r²SCAN gives BaCaTe3Zn (space group Pnma, orthorhombic) a magnetic moment of 0.00 Bohr magnetons per atom.
HSE06, with r²SCAN's spin-orbit correction predicts that Ga3LaO6 (space group C2/c, monoclinic) (wavelength: 213, thickness: 1200, diameter: 40, bias: 3, gap: HSE06, bands: semilocal) has a computed photodiode E_g of 4.63 eV.
r²SCAN gives the (001) facet of BaGeN4Zn3 (space group Cm, monoclinic) (remark: may be polar) a specific surface energy of 0.99 J m-2.
r²SCAN predicts that CuNiTe2 (space group P-3m1, trigonal) has a density of 8.08 g/cm³, a cohesive energy E_c of 3.34 eV atom⁻¹ and an electronic density of states at the Fermi level N(E_F) of 0.564 per eV per atom.
r²SCAN+U gives La2MoO6Sr (space group P2_1/c, monoclinic) a formation energy of -3.14 eV atom⁻¹.
r²SCAN gives SbTe3 (space group R-3m, rhombohedral) (element: Te) a mean Te 3d5/2 core-level shift due to screening of 0.19 eV.
r²SCAN gives CoCuPd2 (space group P-6m2, hexagonal) a density of 10.44 g/cm³, a formation energy with respect to competing phases of 101 meV/atom, a cohesive energy E_c of 4.18 eV atom⁻¹ and an electronic density of states at the Fermi level N(E_F) of 0.83 per eV per atom.
a fit to the RPA's screening (on r²SCAN's bands) gives SiTe2 (space group I-42d) an inverse screening length μ of 1.13 Å⁻¹.
r²SCAN+rVV10 predicts that MoS4W (space group P-6m2, hexagonal) has a formation energy of -0.93 eV atom⁻¹.
r²SCAN+rVV10 gives the (0001) surface of Y2AgInTe4 (space group R3m) (remark: may be polar) a specific surface energy of 0.52 J m-2.
r²SCAN predicts that CsFr2H3 (space group P-3m1, trigonal) has an atomic volume of 29.6 Å³ per atom.
r²SCAN+rVV10 gives AgAsS2 (space group R-3) a magnetic moment of 0.00 Bohr magnetons per atom.